Crystal  Case  Theory  Remark  Mean S-Hf bond length to the surface [angstrom]  Mean Q$_{Bader}$ of a molecule's largest adsorbed fragment [e]  Change in the surface-normal dipole moment per cell compared with the uninhibited surface, positive if its positive end is on the vacuum side [e Å]
non-crystalline HfO$_2$ with 6.7 surface OH groups per square nanometer  full inhibitor layer of hexanethiol (bound by HexSH + OH* → C6H13S* + H2O), 1.19 nm² cell, 4.2 molecules per nm²  r²SCAN+rVV10  one patch of a glass that a learned potential made; the full layer is unfavourable at 200 °C and 100 Pa  2.65  -0.59  -0.28